First-principles data

Formula; Space group; Theory; Energy relative to the Cmmm (form 1) structure [meV/atom]
trigonal MgZnO2; P3m1, #156; rigid-ion Morse (force field); -26.16